First-principles data

Within rev-vdW-DF2, the reaction RuF* + H* → Ru* + HF* on Ru(0001) (remark: this method puts whole depositions too far uphill) is found to have a ΔE_rxn (species adsorbed separately) of 1.49 eV.
Within r²SCAN+rVV10, a free-standing (111) film of 5 cation layers cut from polar orthorhombic (Pca21) Hf0.5Zr0.5O2 (polar axis c, Hf and Zr in alternate planes, with 2 × (OH⁻ added on the positive face and H⁺ added on the negative face) per 45 Å² cell) (remark: not checked against measurements) is found to have a parent bulk phase energy with the monoclinic (P21/c) bulk set to zero of 38.7 meV per cation.
a (111)-stacked superlattice of perovskite-structured SrTiO3 and SrSnO3 (2 and 2 cation planes in turn, stress-free, space group Pc, pseudocubic axes a ≤ b ≤ c) was studied in r²SCAN+rVV10 (remark: this method missed its lab check; omits the quantum motion that keeps real SrTiO3 non-polar), where its a-axis soft-mode frequency equals 112 1/cm, its soft-mode frequency ωs in the b direction equals 92 1/cm, its c-axis soft-mode frequency equals 92 1/cm, its soft-mode fraction of the ionic dielectric tensor component ε_ion,aa equals 0.10, its fraction of the b-axis ionic permittivity due to the soft mode equals 0.14 and its relative weight of the soft mode in the phonon part of the permittivity (E ∥ c) equals 0.14.
Within r²SCAN on r²SCAN+rVV10 geometries, a C atom (bonded to 3 H and C; 0.9 Å above the adsorbate-free surface's top heavy atom) of intact adsorbed iPrOH on dehydrated a-SiO2 surface carrying free OH groups (1.4 per nm²) alongside strained, exposed Si atoms (adsorbate coverage of 0.69 per nm²) (remark: one small patch, and a learned potential made the glass; the surface is metastable, as it has a lower form; at best metastable, as a reacted form is lower) is found to have a ground-state partial charge on C from Bader analysis of -0.06 e, an atoms-in-molecules (AIM) charge on C with the core vacancy present and its charge counted of -1.11 e and a core-hole-induced increase in the adsorbate's Bader electron count (overestimates CT) of 0.07.